1. α-PbO2-type tin(IV) oxide, -0.75% uniaxial strain along [100]: DFT (PBEsol) (remark: doubtful) static k value 13.0 [measured: unstrained SnO2 (cassiterite, P42/mnm): static permittivity = 14 (natural mineral, dielectric-liquid separation method)]
2. MgZnO2 (R3m), +2.4% biaxial strain in the (0001) plane, other dimensions held: DFT (PBEsol) static k value 8.4
3. CaBe2CS (P3m1), +2.4% biaxial strain in the (0001) plane: DFT (PBE) static k value 15.5
4. GaAlP2 (R3m), -3.6% biaxial strain in the (0001) plane, other dimensions held: DFT (PBEsol) static k value 11.1